Pt2Te (C2/m)
functional: r²SCAN
volume: 19.3 Å³ per atom